Calculated properties

## Al(CH3)2Cl2* dissociation to Al(CH3)2Cl* + Cl* on the (110) face of Al-terminated D0₂₃ (ZrAl3-type) ZrAl3
rev-vdW-DF2 results
TS Al···Cl distance (bond cleavage): 2.52 Å
absolute value of the transition-state imaginary frequency, frozen slab: 68 cm^-1
Bader charge on the adsorbate in the transition state (net): -1.01 e
ZPE difference between transition state and initial state: -0.01 eV